Task: estimate the GAM result for the (11-20) surface of FeCo4Ni3 (R3m) (3.7 Å film) (remark: doubtful: it includes the strain energy of another functional's geometry).
Answer: surface energy 2.5 J/m²

Task: estimate the DFT-LDA result for Va_F^× (next to 2 Mn) in MgMn2P2O8F2 (P1) (30-atom cell).
Answer: calculated gap between filled and empty levels 0.174 eV

Q: What does hybrid DFT (HSE06) give for O_i^× in Zn3Se2Te (P3m1) (48-atom cell)?
A: The calculated widest gap near the Fermi level is 1.588 eV and the calculated gap between filled and empty levels is 1.588 eV.

Task: estimate the r²SCAN+SOC result for the (100) surface of YRh2Sn (I4/mmm) (11.1 Å film) (remark: doubtful: it includes the strain energy of another functional's geometry).
Answer: surface energy 1.2 J/m²

Q: What does hybrid DFT (HSE06) give for a (010) slab of Fe-Pd-Au compound FePd6Au5 (Cmmm) (17.9 Å film)?
A: The calculated band gap is 0.0 eV.

Q: What does DFT (r2SCAN) give for Zr_Ti in Ti-Ru-Au compound Ti2RuAu (P4/mmm) (1 in 16)?
A: The density of states within about 0.4 eV of the Fermi level is 0.863 states/eV per atom.

Task: estimate the DFT (r2SCAN) result for the (010) surface of Rb2CuTaSe4 (Fddd) (13.8 Å film).
Answer: electron affinity 2.8 eV

Task: estimate the hybrid DFT (HSE06) result for B19 TiAu martensite.
Answer: calculated band gap 0.0 eV

Task: estimate the DFT (r2SCAN) result for a neutral Y vacancy (11-fold site) in Y6GaBi2 (P-62m) (27-atom cell).
Answer: density of states within about 0.4 eV of the Fermi level 1.185 states/eV per atom

Q: What does DFT (PBEsol) give for β-MnB4O7?
A: The calculated widest gap near the Fermi level is 2.165 eV and the calculated gap between filled and empty levels is 2.165 eV.

Task: estimate the hybrid DFT (HSE06) result for Mo2Ru3Ni (P-6m2).
Answer: density of states within about 0.2 eV of the Fermi level 0.602 states/eV per atom, spin polarisation near the Fermi level -2.64 % and largest spin moment on one atom 0.941 μB

Task: estimate the hybrid DFT (HSE06) result for a (010)-oriented ordered Cd0.5Zn0.5S surface (Cm) (5.9 Å film).
Answer: ionization potential 6.5 eV

Q: What does rVV10 give for a two-dimensional crystal of HfTiS2Se2 (Pm) (2 layers) (remark: doubtful)?
A: The work function is 5.7 eV.

Q: What does DFT (PBEsol) give for Cs2Pb2STe2 (C2/m)?
A: The mean electron effective mass is 0.61 electron masses.

Q: What does PBEsol+D3(BJ) give for CuBSSe (Cc)?
A: The calculated smallest direct gap is 1.483 eV.

Task: estimate the DSH result for Sb_Se in B4 MgSe (1 in 24).
Answer: calculated gap between filled and empty levels 1.992 eV, net spin moment of the cell 1 μB and largest spin moment on one atom 0.468 μB

Q: What does optB88-vdW give for a (110) slab of Pt-Pd-Ni compound Pt3PdNi4 (P4mm) (9.5 Å film)?
A: The work function is 5.2 eV.

Task: estimate the rev-vdW-DF2 result for Li2IrBr5Cl (P1).
Answer: density of states within about 0.4 eV of the Fermi level 0.660 states/eV per atom and energy of mixing from Li2IrCl6 and Li2IrBr6 in the R-3 structure 0.774 meV/atom

Q: What does DFT (r2SCAN) give for the La-Ru-Cu-Au compound La4RuCuAu2 (Pmm2)?
A: The bulk modulus is 64 GPa.

Task: estimate the DFT (PBEsol) result for Al substituting for Ga in Zr2PdGa (P4/mmm) (25% Al).
Answer: density of states within about 0.4 eV of the Fermi level 0.747 states/eV per atom

Q: What does DFT-LDA give for silver gold vanadium selenide (Ag2AuVSe4) (P-42m) (remark: doubtful: the gap is so narrow that the bands may be inverted)?
A: The mean electron effective mass is 2.62 electron masses.

Task: estimate the DFT-LDA result for the Sc-Co-Cu-Au compound Sc2Co3Cu2Au2 (Fmm2).
Answer: density of states within about 0.4 eV of the Fermi level 0.832 states/eV per atom, spin polarisation near the Fermi level -34.39 % and largest spin moment on one atom 1.177 μB

Q: What does r²SCAN+D3(BJ) give for W2V2S7Se (Cm)?
A: The density of states within about 0.4 eV of the Fermi level is 0.196 states/eV per atom, the spin polarisation near the Fermi level is -52.32 % and the largest spin moment on one atom is 0.944 μB.

Q: What does SevenNet-l3i5 (machine-learned potential) give for Cu_Au in Be-Au compound Be12Au (I4/mmm) (1 in 4)?
A: The substitution energy is -0.1 eV.